First-principles data

Q: What does PBEsol on HSE06 geometries give for a substitutional Ru impurity in cubic diamond (carbon) (charge +1, spin 1/2, about D2d symmetry, nucleus: C with 4 C at 1.51 to 1.56 Å, 2.58 Å from the atom with the most spin, mean of 8 alike) (remark: another electronic state than HSE06's; not a gapped ground state in this method)?
A: The A_iso(¹³C) is 3.36 MHz, the dipolar ¹³C hyperfine coupling constant T (A∥ = a_iso + 2T) is 0.61 MHz and the N↑ − N↓ in the atom's Voronoi cell is 0.005 electrons.

Task: estimate the r2SCAN on HSE06 geometries result for a Cu atom occupying a Si lattice site in zinc blende carborundum (3C polytype, charge -2, spin 1/2, about C1 symmetry, nucleus: C with 4 Si at 1.87 to 1.91 Å, 4.76 Å from the atom with the most spin, the higher in isotropic coupling's size of 2 such) (remark: in a test radical the isotropic part was over 25% off the all-electron value).
Answer: A_iso(¹³C) 11.1 MHz and dipolar ¹³C hyperfine coupling constant T (A∥ = a_iso + 2T) 2.20 MHz